When the WGeSn (100) surface (C2/m) (8.6 Å thick) is calculated with PBEsol, the vacuum work function is 4.5 eV.
We ran PET-OMat-S (machine-learned potential) on Li18Si7Ge (P3m1) and found that its polycrystalline shear wave velocity is 4.153 km/s and its θD^el is 553.8 K.
When a neutral Cr-on-Nb antisite in C15 NbCr2 (Fd-3m) (24-atom cell, Nb-rich) is calculated with LDA (remark: doubtful: it includes the strain energy of another functional's geometry), the energy of formation is 1.6 eV.
We ran PET-MAD-S 1.6 (machine-learned potential) on a neutral vacancy on the carbon sublattice (V_{C}) (site 3 of 5) in Al4HfZrC5 (R3m) (33-atom supercell, referenced to the pure elements) and found that its energy of formation is 2.0 eV.
When the (010) surface of MoP2 (Cmc21) (11.1 Å film) is calculated with vdW-DF2, the vacuum work function is 4.9 eV.
We ran PBE on the rocksalt YN (110) surface (8.6 Å thick) (remark: doubtful: it includes the strain energy of another functional's geometry) and found that its surface energy is 2.3 J m⁻².
We ran PBEsol on Ag2CuSn (Pmn21) and found that its volume per atom is 17 Å³/atom.
Experimentally, undoped MgGeP2 (sphalerite, F-43m) has a band gap of 2.0 eV. When Bi substituting for Ge in MgGeP2 (I-42d) (1 in 8) is calculated with PBEsol, the calculated widest band gap in the vicinity of the Fermi level is 0.530 eV and the calculated gap between the highest occupied and lowest unoccupied levels is 0.000 eV.
We ran LDA on AlIr (R-3m) and found that its density of electronic states g(E) within roughly 0.4 eV on either side of the Fermi level is 0.513 states/eV per atom.
We ran r2SCAN+D4 on a two-dimensional structure of In3TeSeS (remark: doubtful) and found that its ionization potential (IP) is 6.0 eV.
When CeAuSb2 (P4/nmm) is calculated with PBEsol (remark: doubtful), the density of electronic states g(E) within roughly 0.2 eV on either side of the Fermi level is 1.163 states/eV per atom and the spin polarisation near the Fermi level is 63.48 %.
When a sheet of TiSnS2Se2 (P2/m) (2 layers) is calculated with LDA, the cleaving energy is 0.3 J m⁻².